Calculated properties

crystal; symmetry; method; result
Y6BS5; C2/m, No. 12; DFT-r2SCAN; electric field gradient Vzz at B 0.03 ×10²¹ V/m²
Mg2Ni2Ga; Immm; DFT-r2SCAN; "lightness (L*) 80; a* value -1; b* coordinate in CIELAB colour space 6; chroma (C*ab) 6"
AuInS2; Ibam, No. 72; DFT-HSE06; "calculated smallest direct band-gap energy Eg,dir 2.54 eV; calculated SOC-corrected band gap 2.22 eV; calculated SOC-corrected minimum direct gap 2.41 eV"
SrAg2Zn2; P4/nmm, No. 129; DFT-r2SCAN; atomic volume 21.7 Å³ per atom
BaNiCuP2; I-4m2, No. 119; DFT-r2SCAN; "modulus of rigidity 39.5 GPa; modulus of elasticity in tension 101 GPa; Poisson coefficient 0.27; mass density 5.67 g/cc; bulk modulus −V(∂P/∂V) 74.2 GPa; universal anisotropy index A^U 0.99"
WAl; P4/nmm, No. 129; DFT-r2SCAN; ρλ along the worst axis 30.5 ×10⁻¹⁶ Ω m²
Y4Mg3Ru; P4/mmm, No. 123; DFT-r2SCAN; "lightness (L*) 76; a* value 1; b* coordinate in CIELAB colour space 1; chroma (C*ab) 2"
TlInTiF6; Cm, No. 8; r2SCAN+U; "electric field gradient Vzz at Tl -3.10 ×10²¹ V/m²; Tl quadrupolar asymmetry parameter ηQ 0.15; electric field gradient Vzz at In -6.83 ×10²¹ V/m²; In quadrupolar asymmetry parameter ηQ 0.11; modulus of the indium nuclear quadrupole coupling e²Qq/h 127 MHz; maximum indium nuclear quadrupole resonance (NQR) frequency 21.2 MHz"
K4MgCl6; R-3c, No. 167; r2SCAN+rVV10; "minimum magnesium–chlorine bond distance d_min 2.53 angstrom; minimum potassium–chlorine bond distance d_min 3.03 angstrom"
PtI2Cl2; Cmmm; r2SCAN+rVV10; "a-axis hole effective mass 0.97 mₑ; effective hole mass parallel to b 1.9 mₑ; c-axis hole mass mh,c 2.4 mₑ"
BaRu3Ge6; Cmcm; DFT-r2SCAN; mean ε2 over 800–2500 nm (interband only, no Drude term) 14
C8H12Cl6CuN4S2; P-1, No. 2; r2SCAN+rVV10; "minimum nitrogen–hydrogen bond distance d_min 1.01 angstrom; minimum carbon–hydrogen bond distance d_min 1.08 angstrom; minimum carbon–nitrogen bond distance d_min 1.31 angstrom; shortest C–C bond length 1.35 angstrom; minimum carbon–sulfur bond distance d_min 1.73 angstrom; minimum carbon–chlorine bond distance d_min 1.82 angstrom"
SrZnAl; Cmce; DFT-r2SCAN; electronic density of states at the Fermi level N(EF) 0.64 per eV per atom
La6CoGe2S14; P3, No. 143; DFT-r2SCAN; magnetic moment 0.13 μ_B/atom
TaPd12Al3; P4/mmm, No. 123; DFT-r2SCAN; E_f -0.61 eV per atom
RbNaInI3; P21/m; r2SCAN+rVV10; barycentre of the filled part of the I 5p band referenced to the valence band edge Ev -1.80 eV
NaCl-type thulium phosphide; -; DFT-r2SCAN; E_f -1.87 eV per atom
C14H18Cl4MoN2; C2/m; r2SCAN+rVV10; "∂Eg/∂p -66.9 meV/GPa; calculated change in band gap per unit volumetric strain 0.86 eV; calculated dE_g^dir/d ln V 0.67 eV; d ln M/d ln V 0.01; bulk modulus −V(∂P/∂V) 12.9 GPa"
Sr6InCr(BO3)6; R-3, No. 148; r2SCAN+U; "mean Bader charge on strontium atoms 1.65 e; mean Bader charge on indium atoms 2.03 e; mean Bader charge on chromium atoms 1.92 e; mean Bader charge on boron atoms 2.39 e; mean Bader charge on oxygen atoms -1.57 e"
MnSnF4; C2, No. 5; r2SCAN+U+rVV10; "∂Eg/∂p -32.4 meV/GPa; calculated change in band gap per unit volumetric strain 1.04 eV; calculated dE_g^dir/d ln V 1.46 eV; d ln M/d ln V 0.03; bulk modulus −V(∂P/∂V) 32.0 GPa"
ZrZnIn; P6_3/mmc, No. 194; DFT-r2SCAN; "Zr 4d PDOS at EF (states/eV/Zr atom) 0.78; Zn 3d PDOS at EF (states/eV/Zn atom) 0.011; In 5s PDOS at EF (states/eV/In atom) 0.008; In 5p PDOS at EF (states/eV/In atom) 0.092"
Ba3Ga2TiO8; P-3m1, No. 164; r2SCAN shifted to the HSE06 gap; "refractive index n (λ → ∞) 1.97; ε∞ 3.90; index of refraction n for 589 nm light 2.02; birefringence Δn at long wavelengths 0.060; optical anisotropy Δn (589 nm) 0.063; Abbe number (νd) 31"
Y3Ga5SnO14; P321; r2SCAN shifted to the HSE06 gap; "index of refraction at 589 nm for light polarized perpendicular to the c-axis 1.88; nc(589 nm) 1.92"
SrNbV2O8; P-3m1; r2SCAN+U; "ωp 1.45 eV; RMS Fermi velocity 2.85 ×10⁵ m/s; λ × ρ0 69.4 ×10⁻¹⁶ Ω m²; minimum plasma energy ħω_p 0.30 eV; largest principal value of ωp 1.76 eV; ρλ product along the best axis 46.8 ×10⁻¹⁶ Ω m²"
Mg2Ru5B4; Pbam, No. 55; DFT-r2SCAN; "volume-specific absorption cross-section σ_abs/V of a small sphere in H₂O (400–700 nm) 11 μm²/μm³; volume-specific absorption cross-section σ_abs/V of a small sphere in H₂O (700–1350 nm) 4.8 μm²/μm³"
CsClO3 (cesium chlorate); R3m, No. 160; DFT-r2SCAN; "mean atoms-in-molecules (AIM) basin volume for Cs 35.7 Å³; mean atoms-in-molecules (AIM) basin volume for Cl 12.1 Å³; mean atoms-in-molecules (AIM) basin volume for O 16.8 Å³"
La4IrS3; I4/mmm, No. 139; r2SCAN+rVV10; "R(450 nm) 33 %; R(550 nm) 25 %; R(633 nm) 34 %; R(650 nm) 34 %"
YbCu2Mo3O12; P2_1/m, No. 11; DFT-HSE06; "magnitude of the largest Yb magnetic moment within atomic spheres 0.98 μB; magnitude of the largest Cu magnetic moment within atomic spheres 0.47 μB"
Sc3Co8In; P3m1, No. 156; DFT-r2SCAN; "mean Bader charge on scandium atoms 1.49 e; mean Bader charge on cobalt atoms -0.57 e; mean Bader charge on indium atoms 0.07 e"
La2Pt4Zn3Ge; P-4m2, No. 115; DFT-r2SCAN; "lightness (L*) 77; a* value 1; b* coordinate in CIELAB colour space 4; chroma (C*ab) 4"
CsAg2AsO4; I-42m; DFT-r2SCAN; "electron mass m* in the basal (ab) plane 0.32 mₑ; effective electron mass in the c direction 0.35 mₑ"
C28H20Cl6FeN4; P-1; r2SCAN+rVV10; "electric field gradient Vzz at Fe 10.8 ×10²¹ V/m²; Fe quadrupolar asymmetry parameter ηQ 0.28"